NiTeS (space group P3m1) / HSE06+D3(BJ) (remark: doubtful: it includes the strain energy of another functional's geometry) / energy of formation -0.37 eV per atom
Ag2Al2S3Te (space group C2) / r2SCAN / energy of formation -0.77 eV per atom
Pb2ClF5 (space group I4mm) / PET-MAD-S 1.6 (machine-learned potential) / energy of formation -2.07 eV per atom
boron monoselenide (space group Fmm2) / revTPSS (remark: doubtful: it includes the strain energy of another functional's geometry) / energy of formation -0.14 eV per atom
CdNaAs (space group F-43m) / SCAN+rVV10 (remark: doubtful: it includes the strain energy of another functional's geometry) / energy of formation -0.42 eV per atom
ScRh2Si2 (space group I4/mmm) / BLYP (remark: doubtful: it includes the strain energy of another functional's geometry) / energy of formation -0.86 eV per atom
GaZn2CaSi (space group I-4m2) / LDA (remark: doubtful: it includes the strain energy of another functional's geometry) / energy of formation -0.30 eV per atom
Cu5Co5Ru2 (space group P3m1) / rVV10 (remark: doubtful: it includes the strain energy of another functional's geometry) / energy of formation 0.13 eV per atom
AgBiBaSSe2 (space group Cmcm) / SCAN (remark: doubtful: it includes the strain energy of another functional's geometry) / energy of formation -0.98 eV per atom
Sr2Ca2Mg2P2BiSb (space group Cm) / PBEsol+D3 (remark: doubtful: it includes the strain energy of another functional's geometry) / energy of formation -1.04 eV per atom
Al4CuNi (space group P-3m1) / r2SCAN / energy of formation -0.21 eV per atom
RuMo8 (space group I4/mmm) / r2SCAN / energy of formation 0.07 eV per atom